First-principles data

We ran DFT (PBEsol) on Zn_4 cluster on the clean MgO(100) surface (without surface reaction) (remark: the same calculation in r2SCAN+rVV10 missed its lab check) and found that its energy of the heaped or upright form less the flat-lying form is -0.47 eV. When a 4-atom Mn cluster on monolayer MoSe2 (unreacted with the surface) is calculated with DFT (PBEsol) (remark: the same calculation in r2SCAN+rVV10 missed its lab check), the energy of the heaped or upright form less the flat-lying form is -0.50 eV. We ran r²SCAN+rVV10 on a 5-atom Ni cluster on TiN(111), with a full layer of F in the places of the next N (unreacted with the surface) (remark: this method missed its lab check; a larger cell may hold a lower, longer shape; rests on an intact structure that is metastable against reacting with the surface; an idealized termination; the flat form isn't level) and found that its energy of the heaped or upright form less the flat-lying form is -0.69 eV. When a 4-atom Fe cluster on Cu(100) (unreacted with the surface) is calculated with RPBE (remark: the same calculation in r2SCAN+rVV10 missed its lab check), the energy of the heaped or upright form less the flat-lying form is 0.71 eV. We ran HSE06+D3(BJ)//r²SCAN+rVV10 on a 2-atom Sn nanocluster on the Si(100)-(2×1) surface whose dimer atoms are each terminated by one H (without surface reaction) (remark: the same calculation in r2SCAN+rVV10 missed its lab check; rests on an intact structure that is metastable against reacting with the surface; the flat form isn't level) and found that its energy of the heaped or upright form less the flat-lying form is 0.64 eV. When a 4-atom nickel cluster supported on clean CoSi2(111) with Si-Co-Si trilayer termination (without surface reaction) is calculated with r²SCAN+rVV10 (remark: this method missed its lab check; the flat form isn't level), the energy of the heaped or upright form less the flat-lying form is 4.91 eV. When the Sn cluster of 3 atoms on β-Si3N4(10-10) carrying 4.5 NH2/nm² and 4.5 NH/nm² (without surface reaction) is calculated with DFT (PBEsol) (remark: the same calculation in r2SCAN+rVV10 missed its lab check; may include a change of the surface itself), the energy of the heaped or upright form less the flat-lying form is -0.04 eV. When a 2-atom Bi cluster on monolayer 1T-PtSe2 (unreacted with the surface) is calculated with rev-vdW-DF2 (remark: the same calculation in r2SCAN+rVV10 missed its lab check), the energy of the heaped or upright form less the flat-lying form is 0.27 eV.